{"formula": "AgScSe2", "sg": "R-3m", "xc": "RPA@r2SCAN", "formation energy per atom [eV/atom]": -1.23}
{"formula": "LaCu2BiO2Se2", "sg": "P4mm", "xc": "r2SCAN", "lowest q = 0 optical phonon frequency ν_opt (minus sign if imaginary) [1/cm]": 42.86}